compound & symmetry & case & functional & remark & result \\
\hline
Ba1 Mg3 O6 Sr2 & C2, No. 5 & - & SevenNet-0 (machine-learned potential) & - & bulk modulus 79 GPa \\
Br2 Ca1 Hg1 (11-20) & R-3m, No. 166 & 14.5 Å thick film & DFT-r2SCAN & - & calculated smallest direct gap 3.006 eV \\
Co3 Rh1 & Pm-3m, No. 221 & - & DFT-r2SCAN & doubtful & longitudinal speed of sound in a polycrystal 5.945 km/s; transverse speed of sound in a polycrystal 3.197 km/s; elastic Debye temperature 465.6 K \\
Cd2 Cs1 K1 P2 (11-20) & P-3m1, No. 164 & 8.8 Å thick film & DFT-r2SCAN & - & ionization energy 3.6 eV \\
Ba1 H4 Ti1 & R-3m, No. 166 & neutral vacancy on the H sublattice (9-fold site), 42 atoms/cell & DFT-HSE06 & doubtful: the cells may differ in a second way, such as a distortion that only some of them made, so their differences needn't come from the stated change & density of states within about 0.4 eV of the Fermi level 0.220 states/eV per atom \\
As1 S2 & P2$_1$, No. 4 & - & DFT-HSE06 & - & calculated widest gap near the Fermi level 2.063 eV; calculated gap between filled and empty levels 2.063 eV \\
Fe6InGaB & P-6 & - & DFT-HSE06 & - & volume 13 Å³/atom \\
Bi5 In1 La2 & Cmmm, No. 65 & In-site Ag, substitution level 1/4 & DFT-PBEsol & doubtful & substitution energy 0.3 eV \\